First-principles data

formula	functional	remark	result
tetragonal ZnSb₂O₆(100) grown on tetragonal Ba₂ZnN₂(001)	r2SCAN+rVV10 with HSE06 band edges	-	valence band step from Ba₂ZnN₂ to ZnSb₂O₆ -2.97 eV; conduction band step from Ba₂ZnN₂ to ZnSb₂O₆ -1.35 eV
cubic PbS(100) grown on cubic Cu₃TaTe₄(100)	r2SCAN+rVV10 with HSE06 band edges	-	valence band step from Cu₃TaTe₄ to PbS 0.20 eV
hexagonal Si₃N₄(101̄0) grown on cubic PbS(100)	r2SCAN+rVV10 with HSE06 band edges	-	valence band step from PbS to Si₃N₄ -2.36 eV
monoclinic NdB₃O₆(101̄) grown on rhombohedral NaYS₂(101̄4)	r2SCAN+rVV10 with HSE06 band edges	4f levels left out	valence band step from NaYS₂ to NdB₃O₆ -1.92 eV; conduction band step from NaYS₂ to NdB₃O₆ 2.34 eV
cubic BN(100) grown on orthorhombic LaBO₃(101)	r2SCAN+rVV10 with HSE06 band edges	-	valence band step from LaBO₃ to BN 2.28 eV; conduction band step from LaBO₃ to BN 1.34 eV
P4/nmm PrSF(001) on P4/nmm BaHBr(001)	r2SCAN+rVV10 with HSE06 band edges	4f levels left out	valence band step from BaHBr to PrSF -0.33 eV; conduction band step from BaHBr to PrSF -2.34 eV
F-43m CuBr(100) on Fd-3m ZnCr2O4(100)	r2SCAN+rVV10 with HSE06 band edges	-	valence band step from ZnCr₂O₄ to CuBr 1.38 eV; conduction band step from ZnCr₂O₄ to CuBr -0.68 eV
cubic InSb(110) grown on tetragonal CdZnTe₂(100) [zincblende (110)], coincidence cell 3	HSE06 hybrid DFT	this method missed its lab check	valence band step from CdZnTe₂ to InSb 0.78 eV; conduction band step from CdZnTe₂ to InSb -0.67 eV
monoclinic La₂SiO₅(100) grown on rhombohedral MgCN₂(112̄0)	r2SCAN+rVV10 with HSE06 band edges	-	valence band step from MgCN₂ to La₂SiO₅ -1.40 eV; conduction band step from MgCN₂ to La₂SiO₅ -0.18 eV
I-42d CuGaSe2(110) on F-43m CuBr(110)	r2SCAN+rVV10 with dielectric-dependent hybrid r2SCAN band edges	this method missed its lab check	valence band step from CuBr to CuGaSe₂ 0.60 eV; conduction band step from CuBr to CuGaSe₂ -0.76 eV
cubic RbI(100) grown on orthorhombic AlGaN₂(010) [wurtzite (10-10)]	r2SCAN+rVV10 with HSE06 band edges	-	valence band step from AlGaN₂ to RbI -0.55 eV; conduction band step from AlGaN₂ to RbI -0.34 eV
cubic AlP(110) grown on monoclinic In₂Ge₂O₇(110)	r2SCAN+rVV10 with HSE06 band edges	-	valence band step from In₂Ge₂O₇ to AlP 3.04 eV; conduction band step from In₂Ge₂O₇ to AlP 1.43 eV
Pnma SrGd2O4(001) on Fd-3m ZnAl2S4(110)	r2SCAN+rVV10 with HSE06 band edges	4f levels left out	valence band step from ZnAl₂S₄ to SrGd₂O₄ -0.58 eV; conduction band step from ZnAl₂S₄ to SrGd₂O₄ 1.09 eV
tetragonal AgGaS₂(101) grown on tetragonal TeO₂(110)	r2SCAN+rVV10 with HSE06 band edges	-	valence band step from TeO₂ to AgGaS₂ 0.80 eV; conduction band step from TeO₂ to AgGaS₂ -1.05 eV
orthorhombic Y₃TaO₇(010) grown on orthorhombic ZnGeN₂(010)	r2SCAN+rVV10 with HSE06 band edges	-	valence band step from ZnGeN₂ to Y₃TaO₇ -0.70 eV; conduction band step from ZnGeN₂ to Y₃TaO₇ 1.10 eV
orthorhombic MgB₄(101) grown on orthorhombic Ba₅Sb₄(001)	r2SCAN+rVV10 with HSE06 band edges	-	valence band step from Ba₅Sb₄ to MgB₄ 0.54 eV; conduction band step from Ba₅Sb₄ to MgB₄ 0.50 eV